Calculated properties

| crystal | space group | theory | m_e* (DOS) [m₀] | N_c at room temperature [per cm³] | CB1–CB2 separation [eV] | effective mass (holes) [m₀] | hole density-of-states effective mass [m₀] | effective density of states at the valence band edge at room temperature [per cm³] |
|---|---|---|---|---|---|---|---|---|
| ZnLaAsO | R-3m, No. 166 | r2SCAN | 0.54 | 1e+19 | 0.01 | 0.55 | 1.4 | 4.1e+19 |
| FrCaBiCl6 | P312 | r²SCAN+rVV10 | 2.1 | 7.7e+19 | 0.26 | 13 | 11 | 9.1e+20 |